DFT results

DFT-r2SCAN run on an extra Mo atom in organosilicate glass (SiCOH) with one methyl group to each Si, charge 0, mean over cells (remark: not checked against measurements; the glass is a bond-switching model; charge or spin leaves the guest in some cells; an electronic state is unsure; a lower path may be missing) finished: barrier for 10 Å migration out of its deepest site = 2.86 eV
r2SCAN ΔSCF run on amorphous InGaZnO₄ generated with a cooling rate of 270 K/ps, metal with a share of the trapped electrons at interstitial H (charge -1; with two electrons trapped on metals) (remark: not checked against measurements; a learned potential made the glass; some sites include a lasting rearrangement of the glass; most sites are probably less stable than at charge +1) finished: site-to-site variation (1σ) in the Ga 2p core-level shift across the 8 sites where the atom in question is Ga = 0.26 eV
ωB97M-V//r2SCAN+rVV10 run on amorphous Al₂O₃ with 7.2 OH per 100 Å² of surface, dimethylbis(methylcyclopentadienyl)hafnium adsorbed, 2.22 nm² surface unit cell (remark: not checked against measurements; includes a surface proton's move; one patch of a glass that a learned potential made; the slab has a lower form) finished: energy of molecular adsorption, with negative values meaning bound = -1.13 eV
DFT-PBEsol run on Al₀.₆₇Sc₀.₃₃N (wurtzite), B content 8.33% of cation sites, cell and ions relaxed to zero stress, single Al₂₈Sc₁₆B₄N₄₈ SQS cell (remark: not checked against measurements) finished: a lattice parameter = 3.252 Å, lattice parameter c = 4.894 Å
transition-state theory on r2SCAN+rVV10 run on bare (100) face of TiN, reaction [C6H4N3]* + MoCl5 → Cl* + [C6H4N3]MoCl4* at a full inhibitor layer of benzotriazole (bound by benzotriazole → C6H4N3* + ½ H2; 5.0 per nm²), cell footprint 1.78 nm², gas pressure set to 10 Pa (remark: not checked against measurements; a structure isn't fully relaxed; from a constrained structure, not a true saddle; its electronic state is in doubt; the adsorbed precursor is ionized, so this holds only at about one per cell; the final products' energy is unknown; with estimated vibrations) finished: log₁₀ of the net reaction rate per surface site (s⁻¹) at 250 °C, side reactions ignored = -50.5, log₁₀ of the net reaction rate per surface site (s⁻¹) at 400 °C, side reactions ignored = -39.8, log₁₀ of the net reaction rate per surface site (s⁻¹) at 550 °C, side reactions ignored = -32.9
PBE0-D3(BJ)//ωB97X-D3(BJ) run on the gas-phase dissociative electron attachment e⁻ + CF2BrCF2Br → CF2BrCF2⁻ (as loosely held pieces) + Br, parent molecule: 1,2-dibromotetrafluoroethane (remark: not checked against measurements) finished: thermochemical threshold Eth(0 K) = 0.11 eV
r2SCAN + Landauer transport run on F guest atoms at the symmetric (101̄1)[12̄10] tilt boundary of hcp Ru, substitutional (Ru replaced), solute loading 7.6 atoms per nm² (remark: this method missed its lab check on pure metals' clean boundaries; the solute changed the boundary's structure) finished: ΔRA relative to the clean boundary = 0.461 fΩ m², areal resistance = 0.744 fΩ m², average probability of electron reflection = 54.7 %, Landauer conductance per unit area = 0.7352 ×10¹⁵ S/m²
optB88-vdW//rev-vdW-DF2 run on SiO adsorbed on Si-terminated t-MoSi₂(112) (remark: the same calculation in rev-vdW-DF2 missed its lab check on binding energies; the surface itself rearranges) finished: ΔG of adsorption at 200 °C and a pressure of 10 Pa, harmonic adsorbate model = -1.10 eV, ΔG of adsorption at 300 °C and a pressure of 10 Pa, harmonic adsorbate model = -0.86 eV, ΔG of adsorption at 400 °C and a pressure of 10 Pa, harmonic adsorbate model = -0.61 eV